Simulation summary

At the r2SCAN meta-GGA level, a Σ13(134) grain boundary in molybdenum with oxygen occupying interstice 3, the host atom at the expanded site replaced by oxygen and that at the compressed site removed shows a mean segregation energy ΔE_seg per point defect of -1.89 eV, a grain boundary energy of 0.3 J m-2 and an excess volume of 1.80 angstrom.

At the HSE06 (our DFT code, on a learned potential's structure, coarse mesh) level, a Σ9(114) tungsten bicrystal with boron occupying grain-boundary interstice 1 shows a mean segregation energy ΔE_seg per point defect of -4.19 eV and a grain boundary energy of -0.34 J m-2.

According to LDA (Quantum ESPRESSO, on a learned potential's structure, mesh ang: 32), a (10-12) grain boundary in Ru with S for its roomy atom has a mean segregation energy ΔE_seg per point defect of -0.74 eV and a grain boundary energy of 0.4 J m-2.

At the r2SCAN (our DFT code, on a learned potential's structure, mesh ang: 32) level, a Σ13(320) grain boundary in W with vacancies at both the loose site and the tight site shows a mean segregation energy ΔE_seg per point defect of -1.89 eV and a grain boundary energy of 3.977 J m-2.

At the r2SCAN (VASP, on a learned potential's structure, mesh ang: 32, spin orbit: True) level, a Σ11(113) grain boundary in iridium with phosphorus replacing the host atom at the most spacious site shows a mean segregation energy ΔE_seg per point defect of -1.54 eV and a grain boundary energy of -1.47 J m-2.

According to r2SCAN (our DFT code, on a learned potential's structure, coarse mesh), the Si-segregated Σ5(310) boundary in Ir (interstitial position 1) has a mean segregation energy ΔE_seg per point defect of -1.19 eV.

At the r2SCAN meta-GGA level, a Σ3(112) grain boundary in Rh with Cl at interstitial sites 1 and 3 shows a mean segregation energy ΔE_seg per point defect of -1.94 eV, a grain boundary energy of -2.57 J m-2 and an excess volume of 2.19 angstrom.

At the r2SCAN meta-GGA level, a Σ27(115) grain boundary in Cu with O in hole 2 and S for its roomy atom shows a mean segregation energy ΔE_seg per point defect of -0.38 eV and an excess volume of 1.70 angstrom.

At the r2SCAN (VASP, on a learned potential's structure, grain ang: 13, mesh ang: 42, relaxed ang: 8) level, a Σ3 (110) twist grain boundary in Cu (second configuration) with S at interstitial site 3 and a vacancy at the tight site shows a mean segregation energy ΔE_seg per point defect of -0.9 eV.

According to r2SCAN (VASP, cutoff ev: 450, mesh ang: 32), a Σ9(221) cobalt bicrystal with nitrogen occupying grain-boundary interstice 1 has a mean segregation energy ΔE_seg per point defect of -0.67 eV.

According to r2SCAN meta-GGA, a Σ11(113) GB in Rh with two H interstitials (sites 1 and 2) has a mean segregation energy ΔE_seg per point defect of -0.14 eV, a grain boundary energy of 0.12 J m-2, an excess volume of 0.392 angstrom and a RA of 0.31 fΩ m².

At the PET-MAD (a learned potential) level, a Σ13(320) grain boundary in Ir with Cl for its roomy atom shows a mean segregation energy ΔE_seg per point defect of -2.52 eV and an excess volume of 1.18 angstrom.

At the r2SCAN (our DFT code, on a learned potential's structure, mesh ang: 24) level, the W Σ3(112) GB with interstitial O at site 1 shows a mean segregation energy ΔE_seg per point defect of -1.54 eV.

At the PET-MAD (a learned potential) level, a (11-23) grain boundary in Ru with C in hole 2 and its roomy atom taken out and O for its tight atom shows a mean segregation energy ΔE_seg per point defect of -1.03 eV, a grain boundary energy of 1.14 J m-2 and an excess volume of 1.05 angstrom.

At the LDA (VASP, on a learned potential's structure, grain ang: 13, relaxed ang: 9) level, the Σ5(210) boundary of molybdenum with both its expanded and its compressed atomic site left vacant shows a mean segregation energy ΔE_seg per point defect of -2.17 eV and a grain boundary energy of 3.123 J m-2.

At the LDA (VASP, on a learned potential's structure, mesh ang: 32) level, the Cu Σ11(332) grain boundary with O at interstitial site 1 shows a mean segregation energy ΔE_seg per point defect of -1.14 eV and a grain boundary energy of 0.23 J m-2.

According to r2SCAN (VASP, on a learned potential's structure, cutoff ev: 450, mesh ang: 32, semicore: True), the Ru(10-11) GB with C_i at site 1 and C_i at site 3 has a mean segregation energy ΔE_seg per point defect of -0.44 eV and a grain boundary energy of -0.46 J m-2.

According to r2SCAN meta-GGA, Ru (10-15) GB (form 2) + tight-site vacancy has a mean segregation energy ΔE_seg per point defect of -1.51 eV, a grain boundary energy of 2.508 J m-2 and an excess volume of 0.396 angstrom.

According to PET-MAD (a learned potential, grain ang: 16, relaxed ang: 11), a (11-22) grain boundary in Ru with O in hole 2 has a mean segregation energy ΔE_seg per point defect of -0.21 eV and an excess volume of 0.431 angstrom.

According to r2SCAN (VASP, on a learned potential's structure, cutoff ev: 450, mesh ang: 32, semicore: True), the P-segregated Σ13(510) tungsten grain boundary (interstitial position 3) has a mean segregation energy ΔE_seg per point defect of -1.92 eV and a grain boundary energy of 1.27 J m-2.

At the r2SCAN meta-GGA level, Rh Σ7(123) GB + H_i (site 1) + S_i (site 3) + H_Rh (loose site) + P_Rh (tight site) shows a mean segregation energy ΔE_seg per point defect of -0.93 eV, a grain boundary energy of -0.83 J m-2, an excess volume of 1.41 angstrom and a RA of 0.81 fΩ m².

At the r2SCAN (our DFT code, on a learned potential's structure, coarse mesh) level, the second configuration of the Rh Σ19(331) GB with interstitial H at site 2 and O substituted at the compressed site, in a 3-fold supercell shows a mean segregation energy ΔE_seg per point defect of -0.21 eV and a grain boundary energy of 1.28 J m-2.

According to r2SCAN meta-GGA, a Σ11(113) grain boundary in Ir with P in hole 1 and H for its tight atom has a mean segregation energy ΔE_seg per point defect of -1.09 eV, a grain boundary energy of -2.25 J m-2 and an excess volume of 1.48 angstrom.

According to r2SCAN meta-GGA, a Σ11(113) iridium grain boundary with silicon occupying interstice 1 and hydrogen replacing the host atom at the tight site has a mean segregation energy ΔE_seg per point defect of -0.6 eV, a grain boundary energy of -0.98 J m-2, an excess volume of 1.22 angstrom and a RA of 0.791 fΩ m².